Simulation summary

Formula & Space group & Case & Method & Remark & Result \\
\hline
orthorhombic (Pca2_1) ZrO2(001) ferroelectric capacitor with Mo(110) electrodes at zero bias & - & 6 cation planes thick, bcc Mo strained to fit the film, abrupt single-domain model, polarization counted from cubic fluorite & r²SCAN+rVV10 & this method missed its lab check; the film is so thin that its interfaces distort its middle; includes any change in the interface's bonding & electron barrier change ΔΦn upon polarization switching (away from the electrode minus toward it) 0.11 eV; electron barrier change ΔΦn upon switching, scaled to the thick-film limit (polarization away from the electrode minus toward it) 0.11 eV; λ_eff 0.009 Å \\
Gd-Ta co-doped m-Hf0.5Zr0.5O2 (P21/c), 6.25 cat% Gd and 6.25 cat% Ta & - & stress-free, one quasi-random Hf14Zr14Gd2Ta2O64 cell & r²SCAN+rVV10 & - & effective coordination number of tantalum 6.6; mean Ta bond length 2.045 Å; effective coordination number of oxygen 3.4; mean O bond length 2.134 Å \\
β-Si3N4 & P63/m & Au on Si's site, charge 0, spin 1/2, about C1 symmetry, nucleus: N with 2 Si at 1.69 Å and 1 Au at 2.14 Å, with the most spin & DFT-HSE06 & the ground state is unsure & ¹⁴N principal hyperfine coupling constant (smallest in magnitude) 25.4 MHz; ¹⁴N A-tensor eigenvalue of intermediate magnitude 26.1 MHz; principal ¹⁴N hyperfine coupling constant of largest magnitude 81.3 MHz; part of the ¹⁴N hyperfine constant a_iso due to core-electron spin polarization -18.1 MHz \\
silicon (111) surface, fully chlorine-terminated with one Cl per top Si atom, after adsorbing 5.2 Cl per nm² & - & removal of one surface atom as SiCl2(g), 1.15 nm² cell & rev-vdW-DF2//r²SCAN+rVV10 & not checked against measurements; a rebuilt layer, which a real surface needn't reach; an upper bound & lowest-energy removal cost among the sites examined, any ligands taken off the surface 2.61 eV \\
clean W(110) & - & reaction [C5H7O2]* + Ru(tmm)(CO)3 → [C5H7O2]Ru(tmm)(CO)2* + CO (Ru(tmm)(CO)3 = tricarbonyl(trimethylenemethane)ruthenium) at a full inhibitor layer of acetylacetone (enol) (bound by Hacac → C5H7O2* + ½ H2; 2.7 per nm²), 1.48 nm² cell, gas at 10 Pa & transition-state theory on r²SCAN+rVV10 & not checked against measurements; with estimated vibrations & kB T² d ln k_des/dT for the gaseous product at 250 °C 2.06 eV; log10 of the pre-exponential factor for product desorption in s⁻¹ at 250 °C 17.2; base-10 logarithm of the product desorption rate constant in s⁻¹ at 250 °C -2.6 \\
non-crystalline SiOₓ of composition x = 1.5 (Si44O66 cell) & - & reaction Si-Si + H2O → Si-OH + H-Si of one molecule with one Si-Si bond, at one 2.42 Å bond picked for a low transition state and for a low product, with the attacked Si bonded to 2 O and 2 Si, and the leaving Si to 2 O and 2 Si at angles of 102°, 111° and 117° to the bond & rev-vdW-DF2 on r²SCAN+rVV10 geometries & not checked against measurements; the glass is a bond-switching model & energy of the molecular precursor state relative to the gas-phase molecule plus the empty glass -0.25 eV \\
[Ru(C10H12N2O8)(H2O)]⁻ anion in water & - & octahedral, doublet, ligand bound by 2 amine N and 3 carboxyl O; ligand, in any protonation state: ethylenediaminetetraacetate & B3LYP-D4/C-PCM with no outer waters & - & Ru–O(carboxy) bond length, shortest 1.998 Å; greatest interatomic distance between ruthenium and a carboxyl oxygen bonded to it 2.049 Å; shortest bond length from Ru to the ligand's amine N 2.064 Å; longest bond length from Ru to the ligand's amine N 2.156 Å; distance between ruthenium and the coordinated water oxygen 2.139 Å \\
gaseous [VBr4]2 & - & - & PBE0-D3(BJ) & a ground state's spin is unsure & EBS − ET (broken-symmetry singlet vs triplet) 0.1 kJ/mol \\
bare Pt(111) & - & reaction MoOF4 → MoF4* + O*, 1.07 nm² cell & optB88-vdW//r²SCAN+rVV10 & r2SCAN+rVV10 missed its lab check on barriers; its electronic state is in doubt & Ea from the adsorbed state 1.43 eV; ΔETS (vs. separated reactants) 0.90 eV \\
neutral F loss channel in DEA to gaseous TiF4(OH2) leaving TiF3(OH2)⁻ as a loosely bound complex & - & - & B2GP-PLYP-D3(BJ)//ωB97X-D3(BJ) & not checked against measurements; a ground state's spin is unsure & thermochemical threshold at 0 K 4.76 eV \\
OH-covered (0001) face of α-Al2O3 bearing 15.3 bridging OH groups per square nanometre & - & ordered monolayer of the silanetriol C12H25F3O3Si (O-H* + R-Si(OH)3 → O-Si(OH)2R* + H2O, R = 12,12,12-trifluorododecyl), 3.41 molecules per nm², 2 per cell & r²SCAN+rVV10 on rev-vdW-DF2 geometries & this kind of calculation missed its lab check; such changes were mostly too negative; the silanes aren't cross-linked & Φ_coated − Φ_uncoated (step in E_vac at zero band bending) 2.76 eV \\
α-cristobalite SiO2(101) surface with 4.9 single silanol groups per nm² & - & Hf atom (in C16H41HfN4; bonded to 4 N, and to O of the surface) of reacted Hf(NEt2)4 (turned into C16H41HfN4 (with H from the slab, on O)), coverage 0.61 per nm² & HSE06 ΔSCF on r²SCAN+rVV10 geometries & its lab check passed, but had no case like this; its calibration, in a metal, may not carry over; other products may be lower; less sure for a transition metal in a compound & Hf 4f7/2 BE (vs. E_vac of the adsorbate-free surface, one-point calibration to experiment) 20.50 eV \\
polar orthorhombic (Pca21) Hf0.5Zr0.5O2 with Gd on 6.25% of the cation sites and compensating vacancies on 1.56% of the O sites & - & (001) film at -1% biaxial strain, one quasi-random Hf15Zr15Gd2O63 cell, uniform polarization reversal through the tetragonal structure & DFT-r2SCAN & not checked against measurements & ΔEsw (switching barrier) 48.8 meV per formula unit; total energy change on polarization reversal with the dopant configuration frozen 22.4 meV per formula unit; Ps = ΔP/2 along the c axis 49.7 μC/cm2 \\
polar o-ZrO2 with 3.12% of the cations replaced by Ba and 1.56% of the O sites left vacant as compensation & - & stress-free, one quasi-random Zr31BaO63 cell & r²SCAN+rVV10 & - & cell volume normalised by the number of cation sites 34.22 Å^3; average anion off-centring along the polar direction, relative to the fluorite sites 0.290 Å \\
surface step MoBr4* + H* ⟶ MoBr3* + HBr* on tetragonal MoSi2(112) terminated by Si & - & - & rev-vdW-DF2 & this method puts whole depositions too far uphill & reaction energy with each species adsorbed separately -0.25 eV \\
wurtzite AlN co-doped with Ga (8.33% of cation sites) and Gd (8.33% of cation sites) & - & stress-free, one quasi-random Al40Ga4Gd4N48 cell & r²SCAN+rVV10 & - & theoretical density 4.173 g/cm3; effective polar optical phonon frequency in the plane normal to c 620 cm^-1; effective polar phonon frequency for E ∥ c 567 cm^-1 \\
low-density a-InGaZnO4 model with ρ = 5.53 g·cm⁻³ & - & O atom (of a hydroxyl; neighbours Ga at 1.84 Å (which has 5 O), Zn at 1.95 Å (4 O); H at 0.962 Å; 0.96 Å from the defect) at interstitial H (charge -1; as a hydroxyl; nearest metals Ga at 2.4 Å, Zn at 2.5 Å, Ga at 2.7 Å, In at 2.9 Å and Zn at 3.0 Å) & LAK ΔSCF on r²SCAN geometries & a learned potential made the glass; metals trap two of the electrons, and in HSE06 such forms are almost never as stable as charge +1; includes a lasting rearrangement of the glass; without the cell's charged background, about 0.2 eV higher per unit of positive charge & ΔBE(O 1s) relative to the O mean in the defect-free film 1.59 eV \\
the reaction SiH2* → SiH* + H* on Si/Ti-terminated C54-TiSi2(131) (axes a < b < c) & - & - & harmonic transition-state theory on RPBE//rev-vdW-DF2 & - & log10 of the forward rate constant in s⁻¹ at 200 °C 10.4; log10 of the forward rate constant in s⁻¹ at 300 °C 10.9; log10 of the forward rate constant in s⁻¹ at 400 °C 11.3; log10(k_rev/s⁻¹) at 300 °C, per site at unit coverages 11.2 \\
O vacancy in the vicinity of the a-InGaZn4O7/a-Al2O3 interface & - & 1.4 Å into the amorphous InGaZn4O7 from interface 2, at a site bonded to 2 In + 2 Zn & DFT-HSE06 & one site in one model; one charge is only metastable; the glass itself may hold the carrier; not converged with the cell's size; a lower structure may be missing; this method missed its lab check & (+2/+1) charge transition level above the VBM of amorphous InGaZn4O7 2.65 eV; E_CBM(a-InGaZn4O7) − ε(+2/+1) -0.17 eV; (+2/+1) charge transition level above the VBM of amorphous Al2O3 2.79 eV; E_CBM(a-Al2O3) − ε(+2/+1) 2.65 eV \\
appearance of H⁺ from gaseous GeH2Br2 under electron impact (co-products: GeHBr2 + 2 e⁻) & - & - & B2GP-PLYP-D3(BJ)//ωB97X-D3(BJ) & not checked against measurements & thermochemical threshold at 0 K 16.84 eV \\
germanium-doped ZrO2, antipolar orthorhombic phase (Pbca), dopant concentration 6.25% of cation sites & - & clamped to the polar phase's (111) plane at -2% biaxial strain, in its own lowest orientation, one quasi-random Zr30Ge2O64 cell & DFT-PBEsol & not checked against measurements & energy difference from the polar Pca2_1 film, E − E_film(Pca2_1) -6.7 meV per formula unit \\
amorphous In-Ga-Zn oxide (In:Ga:Zn = 5:1:6) & - & In atom (neighbours O at 2.09, 2.14, 2.19, 2.22, 2.23 and 2.25 Å; nearest metal Zn at 3.00 Å; 5.55 Å from the defect) at an O vacancy (charge +1; the missing O was bonded to 2 In and 2 Zn; nearest metals Zn at 2.0 Å, In at 2.0 Å, In at 2.1 Å, Zn at 2.2 Å and Zn at 3.1 Å) & LAK on r²SCAN geometries & not checked against measurements; a learned potential made the glass; it may ionize in a larger cell; the isotropic part lacks core polarization; this form is never the stable one in HSE06 & isotropic hyperfine parameter a for In-115 50.7 MHz; smallest-magnitude eigenvalue of the In-115 hyperfine matrix 49.4 MHz; intermediate-magnitude principal value of the ¹¹⁵In hyperfine tensor 49.5 MHz; principal hyperfine parameter Aii of ¹¹⁵In (largest in magnitude) 53.2 MHz \\
elementary step HCHO* + * → CH2* + O* on CoSi2(111) with Si termination & - & - & r²SCAN+rVV10//rev-vdW-DF2 & not checked against measurements & reaction energy with each species adsorbed separately -0.50 eV \\
Pt(MeCp)Me3 adsorbed on TiN(111), with a full layer of O in the places of the next N, and H on one O in three & - & coverage 1.08 per nm², intact & rev-vdW-DF2 & not checked against measurements; an idealized termination & electronic adsorption energy ΔE_ads, exothermic negative -0.78 eV \\
amorphous Si2N2O & - & reaction Si-O + HF → Si-F + H-O of one molecule with one Si-O bond, at one 1.61 Å bond picked as typical, with the attacked Si bonded to 3 O and 1 N, and the leaving O to 2 Si at an angle of 122° to the bond & r²SCAN+rVV10 & a learned potential made the glass & zero-point energy correction to the pre-reaction complex energy (relative to the free gas and the empty glass) 0.08 eV \\
amorphous HfO2 surface with an OH density of 6.7 nm⁻² & - & reaction O-H* + Hf(NMe2)4 → O-Hf(NMe2)3* + HNMe2 (Hf(NMe2)4 = tetrakis(dimethylamido)hafnium) at a full inhibitor layer of (diethylamino)trimethylsilane (bound by SiMe3(NEt2) + H* → SiC3H9* + C4H11N; 2.5 per nm²), less one molecule per cell,, 1.19 nm² cell, gas at 10 Pa & transition-state theory on rev-vdW-DF2//r²SCAN+rVV10 & not checked against measurements; from a constrained structure, not a true saddle; one patch of a glass that a learned potential made; the top may be a constrained point on the way into the layer; with estimated vibrations & Arrhenius activation energy of the reaction from the adsorbed state at 250 °C 0.39 eV; log10 of the first-order rate constant for reaction of the adsorbed species, in s⁻¹, at 250 °C 8.3; log10 of the reaction probability at 250 °C -4.3 \\
aqueous [GeF4(H2O)2] & - & octahedral, singlet & ωB97M-V/SMD//B3LYP-D4 with no outer waters & - & highest occupied MO energy -12.890 eV; E_LUMO (possibly a diffuse state) 0.447 eV; continuum solvation free energy ΔG_solv -172.5 kJ/mol; μ 14.25 D \\
the aqueous cleavage of the Si-N bond of Si(NH2)F2-NHSiH3 (a cluster model of silicon nitride) by OH⁻ & - & 3 further explicit waters, etchant at 1 mol/L, associative path & ωB97M-V/SMD//B3LYP-D4 & this method missed its lab check & Gibbs energy change ΔG for forming the prereaction complex from the separated reactants at 25 °C 28.6 kJ/mol; Gibbs energy of activation for TS1 measured from the separated reactants (Si-O formation and H transfer, 25 °C) 44.3 kJ/mol; Gibbs free energy of the first intermediate (adduct) relative to the separated reactants at 25 °C -44.6 kJ/mol; ΔG of TS2 vs. separated reactants (H transfer, 25 °C) 7.6 kJ/mol; Gibbs free energy change from the separated reactants to the second intermediate, an adduct, at 25 °C 5.8 kJ/mol; Gibbs free energy change from the isolated reactants to the third transition state (coupled Si-N cleavage and H transfer) at 25 °C 6.5 kJ/mol \\
substrate-free ultrathin film of anatase-type TiO2 (parent space group I41/amd, (100) orientation, 8 cation layers) & - & 2×1 cell, with 7 H2O taken up on each face per 72 Å² cell & PBEsol on r²SCAN+rVV10 geometries & not checked against measurements; these methods wrongly put other TiO2 phases below rutile & total energy referenced to the bulk P42/mnm rutile phase and isolated H2O molecules (T = 0 K) -245.9 meV per cation; ΔE_bulk of the parent crystal vs. rutile (P42/mnm) -63.4 meV per cation \\
PbTiO3 perovskite & - & (001) film at +3% biaxial strain, space group Pmc21, pseudocubic axes a ≤ b & PBEsol on r²SCAN+rVV10 geometries & not checked against measurements; functionals give different space groups & avg. O Born effective charge (BEC, aa component) -3.00 e; avg. O Born effective charge (BEC, bb component) -3.00 e; mean oxygen Born dynamical charge along c -3.30 e \\
Sc5Pd4Si6 & Immm & r2SCAN structure, axes a < b < c & DFT-PBEsol & - & areal ballistic conductance for transport normal to the (111) plane 0.258 ×10¹⁵ S/m² \\
Ga0.75Sc0.25N with 25% cation-site Al doping in the layered-hexagonal (h-BN-type) phase, layers held planar & - & stress-free, one quasi-random Ga24Sc12Al12N48 cell & r²SCAN+rVV10 & - & a-axis length 3.409 Å; lattice constant c 4.453 Å \\